DFT results

When Al₄AsIn₂PSb₄ in Cm, no. 8 is calculated with SevenNet-0 (machine-learned potential), the bulk modulus is 48 GPa.